[DD-PBE0 on HSE06 geometries] silicon, Ni_i–S_Si complex, charge +1, spin 1/2, about C1 symmetry, nucleus: Si with 4 Si at 2.34 to 2.36 Å, 7.01 Å from the atom with the most spin: atomic spin population (Voronoi partitioning) = 0.009 electrons
[LAK on r²SCAN geometries] amorphous ternary oxide containing indium and zinc in a mole ratio of 2 to 1, O atom (bonded to 2 In and 2 Zn; 3.18 Å from the defect) at an O vacancy holding two H (charge +2; as one H on metal and a hydroxyl; the missing O was bonded to 2 In and 2 Zn; nearest metals Zn at 2.2 Å, In at 2.2 Å, Zn at 2.3 Å, In at 2.6 Å and In at 2.9 Å) (remark: such values missed their lab check; a learned potential made the glass; includes a lasting rearrangement of the glass): ¹⁷O quadrupolar coupling constant C_Q = 1.46 MHz
[DD-PBE0 on HSE06 geometries] sapphire (alumina), Zr_Al–Zr_Al complex, charge +1, spin 1/2, about D3 symmetry, nucleus: Al with 6 O at 1.84 to 1.97 Å, 3.27 Å from the atom with the most spin, mean of 6 alike: aluminum-27 nuclear quadrupole coupling eQV_zz/h = 2.44 MHz, atomic spin population (Voronoi partitioning) = 0.000 electrons
[LAK on r²SCAN+rVV10 geometries] 2H-phase WS2 (P63/mmc) with 4.17% Zr-for-W substitution (dopant concentration 7.7×10²⁰ cm⁻³), bulk layered compound, periodic impurities in the neutral charge state, lattice vectors from r2SCAN+rVV10 before doping, SOC off (remark: not checked against measurements; its carriers just fill a band of the ordered array, and might be free in a random alloy): energy of the conduction valley at 0.25 of the way from K to H relative to the band edge in the undoped host = 0.163 eV, shift on doping of the conduction valley located 0.25 of the way from K to H relative to the conduction band minimum = 0.033 eV
[r²SCAN+rVV10] a shorted capacitor of tetragonal (P4mm) PbZr0.5Ti0.5O3 (001) between Pt(001) electrodes, 16 cation planes thick, ending in (Zr,Ti)O2 below and PbO above, ordered alloy, fcc Pt strained to fit the film, abrupt single-domain model, polarized toward the top interface (remark: not checked against measurements): out-of-plane electric field E_film (negative if opposed to the polarization P) = -0.7 MV/cm
[PBEsol on HSE06 geometries] indium phosphide, Ga_P center, charge 0, spin 1, about C3v symmetry, nucleus: Ga with 4 In at 2.54 to 2.69 Å, part of the defect and with the most spin (remark: the ground state is unsure; the isotropic part lacks core polarization): isotropic hyperfine parameter a(⁶⁹Ga) = -21.5 MHz, dipolar hyperfine coupling T(⁶⁹Ga) (A∥ = A_iso + 2T) = -36.3 MHz
[HSE06] luzonite Ga0.75Al0.25As [P-43m], C_Ga center, alloy with an ordered atomic arrangement (remark: this method missed its lab check): most positive thermodynamically stable charge state = 1 e, minimum stable charge state = -1 e
[LAK on r²SCAN geometries] amorphous mixed oxide of indium, gallium and zinc in the atomic proportions 1:3:2, O atom (bonded to 1 In and 2 Ga; 2.93 Å from the defect) at an O vacancy (charge 0; the missing O was bonded to 2 Ga and 1 Zn; nearest metals Ga at 1.5 Å, Ga at 1.5 Å, Zn at 2.0 Å, Ga at 2.9 Å and Zn at 3.5 Å) (remark: such values missed their lab check; a learned potential made the glass): ¹⁷O quadrupolar coupling constant C_Q = 4.21 MHz